DFT results

[PET-OMat-S (machine-learned potential)] Mn₄CaSrGe₄ [Cmmm, #65]: wavenumber of the lowest-lying optical phonon at the Brillouin zone centre (negative if imaginary) = 73.27 1/cm
[DFT (r2SCAN)] AlIrTaLi [F4̄3m, #216]: wavenumber of the lowest-lying optical phonon at the Brillouin zone centre (negative if imaginary) = 171.0 1/cm, average electronic part of the relative permittivity = 18.48, n∞ (orientational average) = 4.299, birefringence n∥ − n⊥ relative to the optic axis = 0.000
[DFT-PBEsol] AlGaCuNi [F4̄3m, #216]: wavenumber of the lowest-lying optical phonon at the Brillouin zone centre (negative if imaginary) = 134.6 1/cm, λe-ph = 0.343, mean free path of electrons at 300 K = 15.35 nm
[hybrid DFT (HSE06)] SnSr₂S₄ [P2₁/m, #11]: wavenumber of the lowest-lying optical phonon at the Brillouin zone centre (negative if imaginary) = -71.22 1/cm
[DFT (r2SCAN)] Zn₂Cd₂BeTe₅ [Imm2, #44]: wavenumber of the lowest-lying optical phonon at the Brillouin zone centre (negative if imaginary) = 32.00 1/cm, average electronic part of the relative permittivity = 7.572, n∞ (orientational average) = 2.752
[DFT (r2SCAN)] AlGaInP₃ [Cmc2₁, #36]: wavenumber of the lowest-lying optical phonon at the Brillouin zone centre (negative if imaginary) = 56.14 1/cm, average κL at 300 K = 32.24 W/m·K, average lattice thermal conductivity of the isotopically pure crystal at 300 K = 32.51 W/m·K
[MACE-MPA-0 (machine-learned potential)] Pt₄La₄SbP₃ [Imm2, #44], on the lattice of La4Pt4SbAs3: wavenumber of the lowest-lying optical phonon at the Brillouin zone centre (negative if imaginary) = 36.47 1/cm
[DFT-PBEsol] Zn₂SiO₄ [Cmmm, #65]: wavenumber of the lowest-lying optical phonon at the Brillouin zone centre (negative if imaginary) = 102.3 1/cm
[DFT-PBEsol] SnCdBa [P6₃/mmc, #194]: wavenumber of the lowest-lying optical phonon at the Brillouin zone centre (negative if imaginary) = -26.18 1/cm
[HSE06+D3(BJ)] 1T-VS₂, +1.2% uniaxial strain along [11-20]: wavenumber of the lowest-lying optical phonon at the Brillouin zone centre (negative if imaginary) = 199.9 1/cm
[DFT-PBEsol] InAl4Sb5 [I-4m2]: wavenumber of the lowest-lying optical phonon at the Brillouin zone centre (negative if imaginary) = 39.03 1/cm
[MACE-MPA-0 (machine-learned potential)] SnZrScN [P6₃mc, #186]: wavenumber of the lowest-lying optical phonon at the Brillouin zone centre (negative if imaginary) = 61.83 1/cm
[PET-OMat-S (machine-learned potential)] WMoIrCo [Pmmm], -1.2% biaxial strain in the (001) plane: wavenumber of the lowest-lying optical phonon at the Brillouin zone centre (negative if imaginary) = 108.1 1/cm
[SevenNet-l3i5 (machine-learned potential)] Mg2Co3Ga [R-3m], -2% biaxial strain in the (0001) plane: wavenumber of the lowest-lying optical phonon at the Brillouin zone centre (negative if imaginary) = 95.58 1/cm
[DFT-PBEsol] Cu2Ga2SeTe3 [C2]: wavenumber of the lowest-lying optical phonon at the Brillouin zone centre (negative if imaginary) = 57.02 1/cm
[hybrid DFT (HSE06)] YPt2Pd [P4/mmm]: wavenumber of the lowest-lying optical phonon at the Brillouin zone centre (negative if imaginary) = 113.5 1/cm